Simulation summary

With r2SCAN+rVV10 shifted to the HSE06 gap, we obtain for C18H15BrO3 (P21, #4) a long-wavelength limit of the optical refractive index n_∞ of 1.77, an ε_inf of 3.15, a refractive index n (λ = 589 nm) of 1.83, a long-wavelength birefringence of 0.121, a 589 nm birefringence of 0.137 and a ν_d of 19.